Computed values

1. initially bare AlN(10-10), after adsorbing 4.3 F per nm², reaction F(g) → F(surface), 0.93 nm² cell: HSE06//r²SCAN+rVV10 (remark: not checked against measurements; a rebuilt layer, which a real surface needn't reach) mean reaction energy between zero coverage and this coverage -4.89 eV
2. amorphous indium-gallium oxide (1:2 In:Ga), In atom (bonded to 6 O; 3.93 Å from the defect) at an O vacancy (charge 0; the missing O was bonded to 1 In and 2 Ga; nearest metals Ga at 1.6 Å, Ga at 1.7 Å, In at 2.2 Å, In at 3.3 Å and Ga at 3.5 Å): HSE06 on r²SCAN geometries (remark: such values missed their lab check, which had only other elements; a learned potential made the glass) quadrupole coupling constant C_Q of ¹¹⁵In -192 MHz
3. one Kr atom on free-standing monolayer h-BN with a six-atom hole (one ring) whose 6 rim atoms each carry one H, transition-state structure for through-plane transport: r²SCAN+rVV10 (remark: within the noise) imaginary wavenumber of the unstable mode along the path with the membrane kept stationary 49 1/cm
4. bare NiSi(010), in the setting Pnma, whose b is the shortest axis, surface Si atom (bonded to 4 Ni and Si, and to N of the adsorbate; level with the adsorbate-free surface's top heavy atom) beside intact adsorbed N2O, coverage 0.89 per nm²: PBEsol ΔSCF on r²SCAN+rVV10 geometries (remark: its lab check passed, but had no case like this; the thin slab distorts; the surface is metastable, as it has a lower form; at best metastable, as a reacted form is lower; a bond of the surface opens) silicon 2p3/2 electron binding energy below the Fermi level after calibration against a single experimental peak 99.74 eV, Si 2p3/2 chemical shift referenced to the substrate's own Si 2p3/2 line -0.02 eV
5. Ti-doped ZnO (P63mc, 6.25% of Zn sites substituted, 2.6×10²¹ cm⁻³), periodic charge-neutral doping, pristine r2SCAN lattice constants: r2SCAN meta-GGA (remark: not checked against measurements) mean linear eigenstrain of the cell 0.541 %, c-axis strain ε_c for an unconstrained cell 0.337 %, lattice strain perpendicular to the c axis upon cell relaxation 0.642 %, linear lattice dilation per unit dopant density 2.04 Å3, theoretical change in E_g due only to the lattice strain from the dopants -0.020 eV
6. interstitial O in amorphous In-Zn oxide (In:Zn = 2:1), at a site where it rests at charge 0 as a peroxide ion, with O bonded to In at 2.22 Å, In at 2.25 Å, and O bonded to In at 2.22 Å, In at 2.31 Å, Zn at 2.40 Å: HSE06 (relaxed in HSE06) (remark: a learned potential made the glass; not checked against measurements, and a related check on crystals missed; one site in one model) (−/0) thermodynamic transition level below the conduction band edge 0.26 eV, (2−/−) thermodynamic transition level below the conduction band edge 0.98 eV, (2−/0) thermodynamic transition level above the valence band edge 1.44 eV, (−/0) thermodynamic transition level above the valence band edge 1.80 eV, (2−/−) thermodynamic transition level above the valence band edge 1.08 eV
7. CaCu5-type SrCu5, (0001) single crystal, in-plane transport perpendicular to [11-20], fully diffuse surface scattering (p = 0): r²SCAN + a Boltzmann size-effect model (remark: not checked against measurements; its bulk resistivity comes from a calculation that missed its lab check) resistivity of a 5 nm wide square wire at 295 K 44.2 μΩ·cm, resistivity of a 10 nm wide square wire at 295 K 28.9 μΩ·cm, resistivity of a 20 nm wide square wire at 295 K 20.9 μΩ·cm
8. m-HfO2 (-101) slab in vacuum (P21/c, 8 cation layers), each face with 1 extra O in peroxide form per 35 Å² surface cell: r²SCAN+rVV10 (remark: not checked against measurements; rough) E(triplet) − E(singlet) 3.4 eV
9. gaseous ScCl2(NHMe), name: dichloro(methylamido)scandium: ωB97X-D3(BJ) net Hirshfeld charge on the Sc atom 0.70 e, charge on each chlorine atom by Hirshfeld partitioning -0.28 e, Hirshfeld charge on the methylamido ligand -0.15 e
10. solid Al(NH3)Cl3, molecular crystal, space group Pbca, 8 formula units per primitive cell: rev-vdW-DF2 dens. 1.786 g/cm³, smallest of the lattice parameters a, b and c 9.801 angstrom, second-shortest cell length 9.947 angstrom, maximum cell length 11.471 angstrom, Γ-point frequency of the lowest optical branch 15 1/cm
11. amorphous indium-zinc oxide (5:1 In:Zn), O atom (bonded to 2 In and 1 Zn; to 3 In and 1 Zn without the defect; 2.82 Å from the defect) at interstitial H (charge -1; as H on metal; nearest metals Zn at 1.6 Å, In at 1.9 Å, In at 2.9 Å, Zn at 3.1 Å and In at 3.5 Å): r2SCAN meta-GGA (remark: such values missed their lab check; a learned potential made the glass; usually not the lowest form at this charge) C_Q (e²qQ/h) of ¹⁷O 3.74 MHz, electric field gradient asymmetry parameter 0.68
12. Cu2O(100) with a bridging OH density of 5.6 nm⁻², as a model of the native oxide on Cu, reaction [C2H3O2]* + Hf(NMe2)4 → NMe2* + [C2H3O2]Hf(NMe2)3* (Hf(NMe2)4 = tetrakis(dimethylamido)hafnium) at a full inhibitor layer of acetic acid (bound by AcOH + OH* → C2H3O2* + H2O; 5.6 per nm²), in-plane cell area 1.43 nm²: HSE06-D3(BJ)//r²SCAN+rVV10 (remark: not checked against measurements; in the adsorbed product the ligand only bridges to the surface) adsorbed-product state energy with respect to the isolated reactants 0.19 eV
13. amorphous indium-zinc oxide (1:5 In:Zn), O atom (bonded to 4 Zn at 1.87 to 2.11 Å), melt-quench model no. 1, without defects: LAK on r²SCAN geometries (remark: such values missed their lab check; a learned potential made the glass) C_Q (e²qQ/h) of ¹⁷O -2.38 MHz
14. gaseous Zn(dmae)2⁺, doublet, rearranged, cation of: bis(2-dimethylaminoethoxo)zinc: ωB97X-D3(BJ) minimum internuclear distance r_min(Zn–O) 1.832 angstrom, minimum internuclear distance r_min(Zn–N) 2.047 angstrom
15. bare Cu(111), Cl atom (in ClZn; bonded to Zn) of reacted ZnCl2 (split into ClZn (on Cu) and Cl (on Cu)), coverage 1.14 per nm²: r²SCAN+rVV10 (remark: other products may be lower) d(Cl–Zn) 2.10 angstrom, height z (z = 0 at the top heavy atom of the adsorbate-free surface) 4.1 angstrom
16. gas-phase reaction B(OH)3 → B(OH)2 + OH: a collision-limit estimate on PBE0-D3(BJ) (remark: not checked against measurements) maximum possible log10 k∞ at 200 °C, k∞ in s⁻¹ -47.1, maximum possible log10 k∞ at 300 °C, k∞ in s⁻¹ -35.6, maximum possible log10 k∞ at 400 °C, k∞ in s⁻¹ -27.5
17. lone Cu adatom on Ru(0001) with Cu substituting for one in four surface-layer atoms: r²SCAN+rVV10 (remark: the slab's magnetism may be an artefact; the added element's arrangement is assumed) nearest-neighbour distance to Ru at the preferred adsorption site 2.50 angstrom, elevation above the unadsorbed surface's outermost atom at the energetically lowest site 1.79 angstrom, q_Bader at the most stable adsorption site 0.06 e, abs(μ_spin) on the adatom (Hirshfeld, lowest site) 0.00 Bohr magnetons
18. t-phase (P42/nmc) Hf0.5Zr0.5O2 with Gd and Sc dopants on 6.25% and 6.25% of the cation sites and compensating vacancies on 3.12% of the O sublattice, stress-free, Hf14Zr14Gd2Sc2O62 SQS supercell, one configuration: HSE06 hybrid DFT (remark: not checked against measurements; the tetragonal cell is distorted, and is tetragonal only on average; 4f levels left out) theoretical bandgap energy (counting any defect levels) 5.70 eV
19. gas-phase reaction GaMe2(OtBu) → GaMe(OtBu) + Me: a collision-limit estimate on ωB97M(2)//PBE0-D3(BJ) (remark: not checked against measurements) maximum possible log10 k∞ at 200 °C, k∞ in s⁻¹ -16.2, maximum possible log10 k∞ at 300 °C, k∞ in s⁻¹ -10.2, maximum possible log10 k∞ at 400 °C, k∞ in s⁻¹ -5.9
20. β-Si3N4 (P63/m), Au on Si's site, charge -2, spin 1/2, about C1 symmetry, nucleus: N with 2 Si at 1.66 to 1.67 Å and 1 Au at 2.09 Å, 2.09 Å from the atom with the most spin: PBEsol on HSE06 geometries ¹⁴N Fermi contact hyperfine constant 42.8 MHz, nitrogen-14 anisotropic hyperfine parameter (A∥ − a)/2 11.9 MHz, C_Q(¹⁴N) -2.80 MHz, integrated spin magnetization in the atom's Voronoi volume 0.243 electrons
21. a (100) superlattice of rutile TiO2 and SnO2, 1 and 1 cation planes in turn, stress-free: DFT-LDA (remark: not checked against measurements) E − [0.5 E(rutile TiO2) + 0.5 E(rutile SnO2)] 59.0 meV per formula unit
22. substitutional N on the O site in amorphous Ga-Zn-O (Ga:Zn = 1:1), charge -1, as a nitride ion, with N bonded to Ga at 1.83 Å, Ga at 1.85 Å, Zn at 1.90 Å, Zn at 2.23 Å: r2SCAN meta-GGA (remark: a learned potential made the glass) highest harmonic frequency from a partial Hessian of the defect atoms only 803 1/cm, atoms-in-molecules (AIM) charge on that nitrogen atom -1.62 e
23. gaseous Nb(NtBu)H, name: (tert-butylimido)hydridoniobium: binary-encounter-Bethe (BEB) theory on Hartree-Fock orbitals with an ωB97M-V threshold (remark: not checked against measurements; Hartree-Fock's electronic state may differ from DFT's) maximum total electron-impact ionization cross section 18.8 Å², electron energy at the ionization cross section maximum 70 eV
24. antipolar orthorhombic (Pbca) HfO2 with Ce on 6.25% of the cation sites, stress-free, one quasi-random Hf30Ce2O64 cell: DFT (PBEsol) (remark: not checked against measurements) theoretical bandgap energy (counting any defect levels) 2.24 eV